Computed values

Within r2SCAN+D4, the (110) surface of tetragonal magnesium copper oxide (Mg4CuO5) (I4/mmm) (8.4 Å film) (remark: doubtful: it includes the strain energy of another functional's geometry) is found to have a specific surface energy of 1.1 J/m2.